Computed values

[PBEsol+DMFT at 600 K, paramagnetic] Cl1 Co3 O5 in P31m, #157, double counting: following, kelvin: 600: gap in the paramagnetic DMFT spectral function = 0.0 eV, m*/m_DFT from DMFT = 1.7, DMFT Sommerfeld coefficient per mole of formula units = 26.9 mJ/(mol K²), largest dynamically screened local magnetic moment along a single axis in the paramagnetic phase (DMFT) = 0.5 Bohr magnetons, max. local √⟨m_z²⟩ (DMFT) = 1.44 Bohr magnetons
[r2SCAN+rVV10] RbTi(CO3)2 in P-4n2: net magnetic moment μ = 0.00 μB/atom
[DFT (r2SCAN)] F7 K1 Sc2 in Cmmm, #65: modulus of rigidity = 38 GPa, elastic modulus = 99 GPa
[DFT (r2SCAN)] Cl7 O8 Ta5 in Cmmm, #65: volume per atom = 37.2 Å3/atom
[DFT (r2SCAN)] U3NiRu2Al3 in P-62m: net magnetic moment μ = 0.00 μB/atom
[DFT (r2SCAN)] Na2 O16 W5 in Fmm2, #42: ρ = 6.89 g/cm³, signed distance to the hull of all other phases (positive above) = 46 meV per atom, cohesion energy = 6.09 eV per atom
[r2SCAN+rVV10] Ac3 Bi1 Te6 in R-3c, #167: formation energy = -1.43 eV per atom
[DFT (r2SCAN)] Cd1 Cu1 O2 in P2_1/m, #11: ρ = 6.82 g/cm³, signed distance to the hull of all other phases (positive above) = 77 meV per atom, cohesion energy = 3.59 eV per atom
[DFT-PBE] Fe4 P2 Sc1 in P4_2/mnm, #136: volume per atom = 12.2 Å3/atom
[r2SCAN+U] Ba2 Mn1 O9 Sr1 Tc2 in R-3m, #166: volume per atom = 13.6 Å3/atom
[LAK] Mg1 P4 in P2_1/c, #14: formation energy = -0.40 eV per atom
[DFT-PBE] B1 Li6 N3 in R-3c, #167: ρ = 1.92 g/cm³, signed distance to the hull of all other phases (positive above) = 62 meV per atom, cohesion energy = 3.77 eV per atom
[r2SCAN+U] brownmillerite Ca2MnAlO5: ρ = 3.73 g/cm³, N(EF) = 0.063 per eV per atom
[DFT (r2SCAN)] CsRb5O3 in Amm2: volume per atom = 24.7 Å3/atom
[hybrid DFT (HSE06)] MgP2O6 in C2/c: calculated energy band gap = 7.78 eV
[DFT (r2SCAN)] N5 Ti4 Zr1 in R-3m, #166: net magnetic moment μ = 0.00 μB/atom